First-principles data

compound  system  method  remark  vacuum level at the polarization's positive face minus that at its negative face [eV]
a free-standing (111) film of 6 cation layers cut from polar orthorhombic (Pca21) HfO2  polar axis c, with 1 × (OH⁻ added on the positive face and H⁺ added on the negative face) per 45 Å² cell  PBEsol on r2SCAN+rVV10 geometries  not checked against measurements; sensitive to the arrangement of H  0.52